{"compound": "SiO2 on pseudomorphic Si0.5Ge0.5(001) with the in-plane lattice constant of Si", "system": "Si dangling bond (backed by two Si and one Ge, a model of the Pb1 centre) near the interface, 1.0 Å into the Si0.5Ge0.5 from interface 1, total charge 0, reaction: Si• + H2O → Si-OH + H", "method": "r²SCAN+rVV10", "remark": "one path at one site in one model; the released atom ends up bonded, not free; an end point may not be fully relaxed; the products have a lower arrangement; the end differs between HSE06 and r2SCAN; not checked against measurements", "back-reaction barrier, Eb,rev [eV]": 0.91, "reaction energy [eV]": 0.83}
{"compound": "α-cristobalite SiO2(101) surface with 4.9 single silanol groups per nm²", "system": "band of the symmetric C-H stretch of CH3 bonded to O (3 modes per cell) at the reacting site before the step O-Hf(OMe)3* + H2O → O-Hf(OH)(OMe)2* + MeOH (earlier: Hf(OMe)4 monomer binds at O-H and loses OMe as MeOH), 1.6 nm² per periodic cell", "method": "r²SCAN+rVV10", "average bond length for the stretching mode [Å]": 1.095, "longitudinal interatomic force constant (Cartesian IFC) of the bond [eV/Å²]": 29.1}
{"compound": "SiC (polytype 3C, space group F-43m, dopant Be, Si-site dopant occupancy 6.25%, concentration 3.0×10²¹ cm⁻³)", "system": "regular array of uncharged dopant atoms, r2SCAN-optimized cell of the undoped host, site point group -43m, spin-orbit effects omitted", "method": "DFT-r2SCAN", "remark": "not checked against measurements; another form is close in energy, and other methods may prefer it", "energy of the lowest minority-spin VBM-derived level relative to the undoped VBM [eV]": -0.598, "spectral weight of the lowest VBM-derived level (minority spin) [%]": 16, "energy shift on doping of the second-lowest component of the split valence band maximum in the minority-spin channel [eV]": 0.362, "spectral weight of the second-lowest-energy component of the split valence band maximum in the minority-spin channel [%]": 83}
{"compound": "(0001) face of beta-Si3N4 carrying 6.0 NH2 sites and 6.0 NH sites per nm²", "system": "loss peak (mostly the antisymmetric N-H stretch of weakly hydrogen-bonded NH2 bonded to Si) in the infrared difference spectrum (after less before, reacting groups only, field normal to the surface, 20 cm-1 line width) of the step N-H* + SiPh(OMe)3 → N-SiPh(OMe)2* + MeOH, 1.5 nm² per periodic cell", "method": "r²SCAN+rVV10", "remark": "such values missed their lab check in r2SCAN+rVV10; the product may have lower forms", "harmonic wavenumber [cm-1]": 3605}
{"compound": "monoclinic ZrO2", "space_group": "P21/c", "system": "W on Zr's site, charge 0, spin 1, about C1 symmetry, nucleus: W with 7 O at 2.02 to 2.20 Å, part of the defect and with the most spin", "method": "DFT-HSE06", "remark": "transition-metal guests' couplings missed their lab check; much of the isotropic part may be the PAW potential's error; the PAW potential made test molecules' isotropic parts too large; the orbital term is left out, and may be large; the isotropic part lacks core polarization; in a test radical the isotropic part was over 25% off the all-electron value", "principal ¹⁸³W hyperfine coupling constant (smallest in magnitude) [MHz]": -158, "¹⁸³W hyperfine tensor principal value of intermediate magnitude [MHz]": -177, "tungsten-183 hyperfine interaction tensor eigenvalue of greatest magnitude [MHz]": -196}
{"compound": "zinc-blende GeSi", "space_group": "F-43m", "system": "W on Ge's site, ordered model, charge -2, no free-carrier scattering, 1e20 defects/cm³", "method": "PBEsol (partly with r²SCAN force constants) + T-matrix and Boltzmann transport", "remark": "the same calculation in r2SCAN missed its lab check on dopants that give free carriers; from a small supercell, whose images affect the defect strongly; the real, disordered material conducts heat much less well", "mean defect-induced phonon scattering rate at 0.5 THz [ns⁻¹]": 0.063, "mean defect-induced phonon scattering rate at 1 THz [ns⁻¹]": 1.2, "mean defect-induced phonon scattering rate at 1.5 THz [ns⁻¹]": 12, "mean defect-induced phonon scattering rate at 2 THz [ns⁻¹]": 180, "mean defect-induced phonon scattering rate at 3 THz [ns⁻¹]": 91, "mean defect-induced phonon scattering rate at 4 THz [ns⁻¹]": 74}
{"compound": "uncovered (110) surface of TiO2 with the rutile structure", "system": "ordered monolayer of the thiol C11H24S (R-SH → RS* + H*, R = undecyl, H* on a surface anion), packing density 5.23 molecules/nm², 2 per supercell", "method": "rev-vdW-DF2", "remark": "this kind of calculation missed its lab check; sensitive to the slab's thickness; not every molecule is bonded to the surface; protons moved, so the layer isn't quite the equation's product", "height of the monolayer's topmost atom above that of the uncoated surface, excluding hydrogen atoms [Å]": 14.3}
{"compound": "monoclinic gallium sesquioxide", "system": "Ga vacancy defect paired with a substitutional S impurity at the O site, Ga site of CN 4 (mean Ga–O 1.84 Å) plus O site of CN 4 (mean O–Ga 2.01 Å), net spin 1 μB at charge +2, 0 μB at charge +1, metastable at charges +2 and +1", "method": "DFT-r2SCAN", "remark": "it has rearranged away from the named sites; one charge is never the lowest (negative U); the same atoms are lower as another defect; the host also self-traps holes; such energies were too low in their lab check", "vertical photoionization energy for hole emission from charge state +2 [eV]": 2.08}
{"compound": "reaction HfCp2(NH)Cl2* → Hf(HCl)Cp2NCl* on Hf/N-terminated HfN(100)", "method": "harmonic transition-state theory on r²SCAN+rVV10//rev-vdW-DF2", "remark": "the same calculation in rev-vdW-DF2 missed its lab check on barriers; the path's real top is probably higher; probably too high; only an estimate, as no saddle converged", "log10 of the rate constant of the forward reaction in s⁻¹ at 200 °C": -19.6, "log10 of the rate constant of the forward reaction in s⁻¹ at 300 °C": -13.6, "log10 of the rate constant of the forward reaction in s⁻¹ at 400 °C": -9.4, "log10 kb(300 °C) in s⁻¹, backward reaction": 9.1}
{"compound": "gas-phase dissociative ionization e⁻ + Hf(GeH3)(NMe2)3 → Hf(NMe2)3 + GeH3⁺ + 2 e⁻", "method": "r²SCAN-D4//ωB97X-D3(BJ)", "remark": "not checked against measurements", "reaction threshold energy from thermochemistry at 0 K [eV]": 11.19}
{"compound": "nonstoichiometric perovskite SrZrO3 missing 1 Sr and 1 O per 8-formula-unit supercell", "system": "cell relaxed to zero stress, most favorable configuration found, in space group Pm, pseudocubic coordinate system with a ≤ b ≤ c", "method": "DFT (LDA)", "remark": "not checked against measurements; includes local shifts around the defects", "polar displacement parallel to a averaged over zirconium sites [Å]": 0.017, "mean Zr polar displacement along the b axis [Å]": 0.040, "average Zr polar off-centering along c [Å]": 0.000, "ionic polarisation using formal charges [μC/cm2]": 7.1}
{"compound": "diamond-cubic Ge", "space_group": "Fd-3m", "system": "Bi on Ge's site next to a vacancy of Ge, at the measured lattice, charge -2, spin 1/2, about Cs symmetry, nucleus: Ge with 4 Ge at 2.45 to 2.48 Å, 4.26 Å from the atom with the most spin, mean of 2 alike", "method": "r²SCAN on HSE06 geometries", "remark": "probably depends on the cell's size; sensitive to the k-mesh", "spin-up minus spin-down electron count in the atom's Voronoi cell [electrons]": 0.031}